Ti2Ni-type Hf2Pt: calculated and measured properties

Lattice constant a
- calculated, r2SCAN meta-GGA: 12.45 Å
- expt.: 12.461 Å (Ti2Ni type)